r2SCAN run on SnSbO4 (space group No. 65) finished: mean Bader charge on tin atoms = 2.56 e, mean Bader charge on antimony atoms = 2.60 e, mean Bader charge on oxygen atoms = -1.29 e
r2SCAN run on HfFeCoSi2 (space group No. 119) finished: mean Bader charge on hafnium atoms = 1.80 e, mean Bader charge on iron atoms = -0.68 e, mean Bader charge on cobalt atoms = -0.83 e, mean Bader charge on silicon atoms = -0.14 e
r²SCAN+rVV10 run on Fr2HgPdCl6 (space group I4/mmm) finished: mean Bader charge on francium atoms = 0.89 e, mean Bader charge on mercury atoms = 0.86 e, mean Bader charge on palladium atoms = 0.72 e, mean Bader charge on chlorine atoms = -0.56 e
r2SCAN run on CaCu5-type LaNi5 finished: mean Bader charge on lanthanum atoms = 1.44 e, mean Bader charge on nickel atoms = -0.29 e
r2SCAN run on Be4TeO7 (space group F-43m) finished: mean Bader charge on beryllium atoms = 1.76 e, mean Bader charge on tellurium atoms = 3.56 e, mean Bader charge on oxygen atoms = -1.52 e
r²SCAN+rVV10 run on Rb3USb3Se8 (space group No. 166) finished: mean Bader charge on rubidium atoms = 0.80 e, mean Bader charge on uranium atoms = 1.96 e, mean Bader charge on antimony atoms = 1.09 e, mean Bader charge on selenium atoms = -0.95 e
r2SCAN run on Zr6Rh2N (space group P21/c) finished: mean Bader charge on zirconium atoms = 1.16 e, mean Bader charge on rhodium atoms = -2.51 e, mean Bader charge on nitrogen atoms = -1.97 e
r2SCAN run on LaNiZn3 (space group No. 63) finished: mean Bader charge on lanthanum atoms = 1.45 e, mean Bader charge on nickel atoms = -0.73 e, mean Bader charge on zinc atoms = -0.24 e
r2SCAN run on BaMgAu2 (space group No. 166) finished: mean Bader charge on barium atoms = 1.29 e, mean Bader charge on magnesium atoms = 1.48 e, mean Bader charge on gold atoms = -1.39 e
r2SCAN run on YPt2Zn2 (space group P21/m) finished: mean Bader charge on yttrium atoms = 1.83 e, mean Bader charge on platinum atoms = -1.26 e, mean Bader charge on zinc atoms = 0.34 e
r2SCAN run on ZrMnNi (space group No. 38) finished: mean Bader charge on zirconium atoms = 1.24 e, mean Bader charge on manganese atoms = -0.30 e, mean Bader charge on nickel atoms = -0.95 e
r2SCAN run on CsCOF3 (space group No. 14) finished: mean Bader charge on cesium atoms = 0.94 e, mean Bader charge on carbon atoms = 2.44 e, mean Bader charge on oxygen atoms = -1.35 e, mean Bader charge on fluorine atoms = -0.68 e